Simulation summary

| formula | symmetry | method | result |
|---|---|---|---|
| YNiSi2 | Cmcm, #63 | phonons alone in r2SCAN, at 300 K | electron MFP at 300 K (r²SCAN, incl. SOC correction if any) 8.6 nm; electron-phonon resistivity ρe-ph at T = 300 K 18.07 micro-ohm cm |
| TlCu4S3 | P4/mmm, #123 | the Boltzmann equation for a metal (on r2SCAN's electron-phonon coupling, with PBEsol's spin-orbit correction) | electron MFP at 300 K (r²SCAN, incl. SOC correction if any) 2.9 nm; resistivity due to phonon scattering at 300 K, calculated with the r2SCAN functional and any correction for spin-orbit interaction 101.25 micro-ohm cm; line resistivity at 8 nm linewidth and 300 K (square cross-section, r2SCAN with any spin-orbit coupling correction) 101.2 micro-ohm cm; Drude transport lifetime τtr at T = 300 K 10.0 fs; resistivity along the most resistive direction divided by that along the least resistive (r²SCAN, any spin-orbit correction included) 5.02; lowest principal value of ρe-ph at 300 K from r2SCAN with any correction for spin-orbit interaction 74.23 micro-ohm cm |
| TiMoB2 | Amm2, #38 | phonons alone in r2SCAN, at 300 K | electron MFP at 300 K (r²SCAN, incl. SOC correction if any) 20.3 nm; electron-phonon resistivity ρe-ph at T = 300 K 13.48 micro-ohm cm |
| In3S4 | Fd-3m, #227 | phonons alone in r2SCAN, at 300 K | electron MFP at 300 K (r²SCAN, incl. SOC correction if any) 1.8 nm; electron-phonon resistivity ρe-ph at T = 300 K 145.25 micro-ohm cm |
| Ca2Cu2Ga | Immm, #71 | phonons alone in r2SCAN, at 300 K | electron MFP at 300 K (r²SCAN, incl. SOC correction if any) 8.9 nm; electron-phonon resistivity ρe-ph at T = 300 K 19.30 micro-ohm cm |
| TaMo4 | I4/mmm, #139 | the Boltzmann equation for a metal (on r2SCAN's electron-phonon coupling, with PBEsol's spin-orbit correction) | electron MFP at 300 K (r²SCAN, incl. SOC correction if any) 21.4 nm; electron-phonon resistivity ρe-ph at T = 300 K 5.48 micro-ohm cm; line resistivity at 8 nm linewidth and 300 K (square cross-section, r2SCAN with any spin-orbit coupling correction) 18.4 micro-ohm cm; τ_Drude (300 K, r2SCAN, SOC-corrected where applicable) 22.7 fs; resistivity along the most resistive direction divided by that along the least resistive (r²SCAN, any spin-orbit correction included) 1.36; lowest principal value of ρe-ph at 300 K from r2SCAN with any correction for spin-orbit interaction 4.99 micro-ohm cm |
| LaNbSi | P4/nmm, #129 | phonons alone in r2SCAN, at 300 K | electron MFP at 300 K (r²SCAN, incl. SOC correction if any) 5.0 nm; resistivity due to phonon scattering at 300 K, calculated with the r2SCAN functional and any correction for spin-orbit interaction 53.70 micro-ohm cm |
| DyGa3 | R-3m, #166 | phonons alone in r2SCAN, at 300 K | electron MFP at 300 K (r²SCAN, incl. SOC correction if any) 8.5 nm; resistivity due to phonon scattering at 300 K, calculated with the r2SCAN functional and any correction for spin-orbit interaction 31.67 micro-ohm cm |
| Sc3ZnC | Imma | phonons alone in r2SCAN, at 300 K | electron MFP at 300 K (r²SCAN, incl. SOC correction if any) 1.6 nm; electron-phonon resistivity ρe-ph at T = 300 K 182.86 micro-ohm cm |
| CoGa3 | P42/mnm, #136 | phonons alone in r2SCAN, at 300 K | electron MFP at 300 K (r²SCAN, incl. SOC correction if any) 5.8 nm; electron-phonon resistivity ρe-ph at T = 300 K 70.90 micro-ohm cm |
| Sc6Bi5Te | C2/m, #12 | the Boltzmann equation for a metal (on r2SCAN's electron-phonon coupling, with PBEsol's spin-orbit correction) | electron MFP at 300 K (r²SCAN, incl. SOC correction if any) 12.5 nm; resistivity due to phonon scattering at 300 K, calculated with the r2SCAN functional and any correction for spin-orbit interaction 26.06 micro-ohm cm; line resistivity at 8 nm linewidth and 300 K (square cross-section, r2SCAN with any spin-orbit coupling correction) 66.0 micro-ohm cm; τ_Drude (300 K, r2SCAN, SOC-corrected where applicable) 22.5 fs; maximum-to-minimum directional resistivity ratio 1.05; intrinsic (phonon-limited) resistivity along the easy transport direction at 300 K 25.36 micro-ohm cm |
| ScAlGe | Cmcm, #63 | phonons alone in r2SCAN, at 300 K | electron MFP at 300 K (r²SCAN, incl. SOC correction if any) 11.1 nm; electron-phonon resistivity ρe-ph at T = 300 K 20.63 micro-ohm cm |
| Pt3S4 | R-3m, #166 | the Boltzmann equation for a metal (on r2SCAN's electron-phonon coupling, with PBEsol's spin-orbit correction) | electron MFP at 300 K (r²SCAN, incl. SOC correction if any) 5.5 nm; resistivity due to phonon scattering at 300 K, calculated with the r2SCAN functional and any correction for spin-orbit interaction 44.43 micro-ohm cm; line resistivity at 8 nm linewidth and 300 K (square cross-section, r2SCAN with any spin-orbit coupling correction) 43.7 micro-ohm cm; Drude transport lifetime τtr at T = 300 K 11.0 fs; resistivity along the most resistive direction divided by that along the least resistive (r²SCAN, any spin-orbit correction included) 14.71; lowest principal value of ρe-ph at 300 K from r2SCAN with any correction for spin-orbit interaction 30.62 micro-ohm cm |
| Hf4Al3 | P6/mmm | the Boltzmann equation for a metal (on r2SCAN's electron-phonon coupling, with PBEsol's spin-orbit correction) | electron MFP at 300 K (r²SCAN, incl. SOC correction if any) 11.8 nm; resistivity due to phonon scattering at 300 K, calculated with the r2SCAN functional and any correction for spin-orbit interaction 22.06 micro-ohm cm; line resistivity at 8 nm linewidth and 300 K (square cross-section, r2SCAN with any spin-orbit coupling correction) 18.3 micro-ohm cm; τ_Drude (300 K, r2SCAN, SOC-corrected where applicable) 19.3 fs; resistivity along the most resistive direction divided by that along the least resistive (r²SCAN, any spin-orbit correction included) 2.71; lowest principal value of ρe-ph at 300 K from r2SCAN with any correction for spin-orbit interaction 12.79 micro-ohm cm |
| Ru2Al3 | I4/mmm, #139 | phonons alone in r2SCAN, at 300 K | electron MFP at 300 K (r²SCAN, incl. SOC correction if any) 22.3 nm; resistivity due to phonon scattering at 300 K, calculated with the r2SCAN functional and any correction for spin-orbit interaction 8.40 micro-ohm cm |
| Sc2AlSi | Amm2, #38 | phonons alone in r2SCAN, at 300 K | electron MFP at 300 K (r²SCAN, incl. SOC correction if any) 7.0 nm; resistivity due to phonon scattering at 300 K, calculated with the r2SCAN functional and any correction for spin-orbit interaction 26.08 micro-ohm cm |